Calculated properties

| Compound | Symmetry | Case | Functional | Result |
|---|---|---|---|---|
| hexagonal Al1 Au1 Zr1 | P63mc | 197Au Mössbauer spectrum | r²SCAN | quadrupole splitting (Au) 0.79 mm/s; field gradient Vzz (Au) 7.44 ×10²¹ V/m²; field gradient's asymmetry (Au) 0.00 |
| cubic Al1 Hf1 Ir1 Ni1 | F-43m | 193Ir Mössbauer spectrum | r²SCAN | quadrupole splitting (Ir) 0.18 mm/s; field gradient Vzz (Ir) 1.14 ×10²¹ V/m²; field gradient's asymmetry (Ir) 0.00 |
| tetragonal Al1 Hf1 Ir2 | P4/mmm | 193Ir Mössbauer spectrum | r²SCAN | quadrupole splitting (Ir) 2.34 mm/s; field gradient Vzz (Ir) 14.2 ×10²¹ V/m²; field gradient's asymmetry (Ir) 0.65 |
| orthorhombic Ir2 V1 Zn2 | Cmmm | 193Ir Mössbauer spectrum | r²SCAN | quadrupole splitting (Ir) 2.45 mm/s; field gradient Vzz (Ir) 15.6 ×10²¹ V/m²; field gradient's asymmetry (Ir) 0.36 |